Computed values

- α-AlF₃(01-12) at the hexacoordinated surface site, ligand transfer F* + Ga(NMe2)3 → NMe2* + GaF(NMe2)2, which hands NMe2 to a top Al atom (originally bonded to 6 F), surface unit cell of 1.92 nm²: ωB97M-V//r2SCAN+rVV10 (remark: not checked against measurements) E_ads before reaction (negative = bound) -3.46 eV, energy of reaction between the separated reactants and the separated products 0.50 eV, energy of reaction from the isolated reactants to the adsorbed products, without desorption -2.37 eV, energy change on desorption of the gaseous product 2.86 eV, reaction energy from the separated reactants to the separated products, in the surface's lowest form found 0.43 eV
- cluster-model (Si10, H-capped, (100)-like) edge SiHF-Si bond under oxidation by H₂O₂ with NH₃ in aqueous solution, 3 extra waters included explicitly, relative to the preassociated etchant at 1 M, multistep oxidation path: B3LYP-D4/C-PCM (remark: this method missed its lab check) free energy rise between the two structures that determine the ωB97M-V barrier (25 °C) 11.5 kJ/mol
- HfO2 (space group P42/nmc), Ag on Hf's site, in the growth that favours it most, with chemical potentials relative to the elements of 0 eV for Ag and -9.07 eV for Hf: r2SCAN with HSE06 band edges (remark: not checked against measurements) defect formation energy with EF halfway between the VBM and CBM 0.52 eV
- the aqueous cleavage of the Ti-N bond of TiF3-NHTi(OH)3 (a cluster model of the oxidised surface of a nitride of Ti) by HO2⁻ (keeping its O-O bond), 3 further explicit waters, etchant at 1 mol/L, a path on which the metal first binds the new group: ωB97M-V/SMD//B3LYP-D4 (remark: this method missed its lab check; includes the metal's uptake of water; the metal may hold too few waters; forms with a further bridge, which can be much lower, were left out) electronic energy of the third intermediate relative to the separated reactants, with the bond whole and a new group other than water on the metal -257.1 kJ/mol, electronic energy of the fourth transition state (Ti–N bond breaking) with respect to the isolated reactants -228.1 kJ/mol, electronic energy of the exit-channel complex relative to the separated-reactant asymptote -311.7 kJ/mol
- SiH₃Cl* → SiH₂Cl* + H* step on Si-terminated NbSi₂(10-12) at a CH₃O precoverage of 7.8 nm⁻², 1.53 nm² surface supercell: r2SCAN+rVV10//rev-vdW-DF2 (remark: the same calculation in rev-vdW-DF2 missed its lab check on clean surfaces' barriers; the surface itself rearranges; an adsorbed state may be short-lived; it may split as it lands; the layer rearranges into a higher form than its reference, and a lower one may exist; the barrier may be far too high, as the top wasn't joined to the reactant; no saddle, as the path falls straight to the products) barrier along the proposed path, relative to the adsorbed reactant 0.89 eV
- V_S–2F complex near the a-HfO₂/monolayer MoS₂ interface, interface 1, 1.5 Å deep in the monolayer MoS₂: HSE06+D3(BJ) (remark: one site in one model) net spin moment of the cell at charge -2 0.00 μ_B
- third intermediate in breaking the Si-N bond of the silicon nitride model cluster SiF₃-NHSiH₃ with HF₂⁻ ions in water, 4 further explicit waters, etchant at 1 mol/L, associative path; at this point: adduct: ωB97M-V/SMD//B3LYP-D4 Si-N Wiberg bond order (bond to the leaving group) 0.43, net atomic charge of the silicon centre from intrinsic atomic orbitals 1.98 e, intrinsic atomic orbital (IAO) charge of the departing nitrogen -0.95 e, Si-O Wiberg bond order (new bond) 0.45
- amorphous SiO2 on β-Ga2O3(001), model's 56 O atoms bonded to three Ga in the β-Ga2O3 in a stack: PBEsol on HSE06 geometries (remark: atoms' shifts narrowly missed their lab check; one small model of the interface) mean initial-state O 1s binding-energy shift (relative to the mean line inside the β-Ga2O3) -0.16 eV, lowest initial-state O 1s binding-energy shift (relative to the mean line inside the β-Ga2O3) -0.97 eV, highest initial-state O 1s binding-energy shift (relative to the mean line inside the β-Ga2O3) 0.37 eV
- bare (110)-oriented molybdenum surface, ordered monolayer of the alcohol C8H18O (R-OH → RO* + ½ H2, R = octyl), packing density 4.77 molecules/nm², 1 per supercell: BEEF-vdW on rev-vdW-DF2 geometries (remark: not checked against measurements) SAM formation energy per molecule vs the unfunctionalized surface and gas-phase precursor (negative if exothermic) -1.82 eV, work function of the surface without the monolayer 4.79 eV
- wurtzite GaN (space group P63mc), Li on Ga's site next to P on N's site, charge -1, spin 1/2, about C3v symmetry, nucleus: Ga with 4 N at 1.90 to 1.97 Å and 1 Li at 2.69 Å, 4.7 Å from the atom with the most spin, mean of 3 alike: r2SCAN on HSE06 geometries CQ(⁶⁹Ga) -10.3 MHz, Voronoi spin population of the atom 0.005 electrons
- hydroxylated cubic bixbyite Y₂O₃(111) at a bridging OH coverage of 3.1 per nm², band of the bend of OH bonded to three Y (the lower in wavenumber of 2 such; one mode per cell) at the reacting site after the step O-H* + MoO2Cl2 → O-MoO2Cl* + HCl, 1.9 nm² supercell: r2SCAN+rVV10 (remark: such values missed their lab check in r2SCAN+rVV10; the product may have lower forms) ω_harm 489 cm-1, harmonic band position after H → D exchange 392 cm-1
- C (space group Fd-3m), Si on C's site next to a vacancy of C, charge +1, spin 1/2, about C2h symmetry, nucleus: C with 4 C at 1.53 to 1.54 Å, 2.46 Å from the atom with the most spin, mean of 4 alike: r2SCAN on HSE06 geometries (remark: in a test radical the isotropic part was over 25% off the all-electron value) A_iso(¹³C) 8.01 MHz, dipolar part of the ¹³C hyperfine interaction, (A∥ − A_iso)/2 2.85 MHz
- freestanding Hf₀.₅Zr₀.₅O₂ membrane with (100) faces and 6 cation layers, derived from the polar oIII polymorph (Pca2_1), polar axis c, Hf and Zr in alternating planes, 1×2 cell, bare, doped with 1 Ba for Hf and 1 O vacancy per 51 Å² cell, dopants in the outermost cation layer at the face with the lower vacuum level before doping: r2SCAN+rVV10 (remark: not checked against measurements; the k-mesh can miss a band edge) IE on the side of the slab with the higher vacuum level before doping 7.59 eV, IE on the side of the slab with the lower vacuum level before doping 5.55 eV, electron affinity at the face with the higher vacuum level before doping 4.12 eV, electron affinity at the face with the lower vacuum level before doping 2.08 eV, calculated energy gap (counting any surface states) 3.47 eV
- Cu (space group Fm-3m), pair of substitutional Ta and S atoms on the Cu sublattice, 108 sites, pair separation 3.94 Å, site-to-site distance 3.57 Å, zero shared host neighbours: r²SCAN (remark: this method missed its lab check on indium's pairs in Cu and Ag; the interaction reaches far, so further shells and periodic images may matter) binding energy Eb (positive values indicate an attractive interaction) -0.198 eV
- NbN (space group P-6m2), dissolved Sn, rich limits set by the pure elements or spontaneous vacancies, ignoring other compounds: optB86b-vdW on r2SCAN geometries (remark: not checked against measurements) activation energy for interstitial diffusion at equilibrium under Nb-rich conditions, referenced to the most stable site 11.84 eV, activation energy for interstitial diffusion at equilibrium under N-rich conditions, referenced to the most stable site 14.51 eV
- bare rutile SnO2(110), ordered monolayer of the phosphonic acid C7H9O3P (R-PO(OH)2 → RPO3H* + H*, R = benzyl, H* on a surface anion): optB88-vdW on rev-vdW-DF2 geometries (remark: not checked against measurements; sensitive to the slab's thickness; a small difference, which magnifies errors; at one density or more, not every molecule is bonded to the surface; at one density or more, a proton has passed between the heads, so the equation gives their average form) ΔE_rxn per additional molecule for a coverage change from 3.11 to 4.66 nm⁻² (exothermic if negative) -1.7 eV